Simulation summary

| Crystal | Symmetry | Method | Result |
|---|---|---|---|
| rhombohedral TiTa2NbMo4 intermetallic | R-3m | r²SCAN+SOC | DOS near EF (about ±0.2 eV) 0.964 states/eV per atom |
| Rb2TiCl4Br2 | I4/mmm | HISS | computed direct band gap 3.696 eV |